Simulation summary

crystal & system & theory & remark & ΔE relative to AcBbA BcCaB stacking [meV per unit cell] \\
\hline
bilayer of α-In2Se3 (fourfold side down) on α-In2Se3 (fourfold side up) in AcBbA AbBcA stacking & under -2% biaxial strain, stacking listed bottom to top, anions in uppercase & HSE06-D3(BJ) on r2SCAN+rVV10 geometries & not checked against measurements; a layer's own planes slip at some shifts, so it may keep its form only by symmetry; sensitive to the layer spacing, which this method didn't relax & 132.31 \\